Computed values

A B atom (bonded to 4 H and B; 1.8 Å above the adsorbate-free surface's top heavy atom) of intact adsorbed B2H6 on pristine monoclinic HfO2(001) (coverage 0.95 × 10¹⁴ cm⁻²) was studied in r2SCAN ΔSCF on r2SCAN+rVV10 geometries (remark: its lab check passed, but had no case like this; the surface is metastable, as it has a lower form; at best metastable, as a reacted form is lower; a bond of the surface opens), where its EB(B 1s) (adsorbate-free surface E_vac = 0, calibrated to one experimental line) equals 196.35 eV.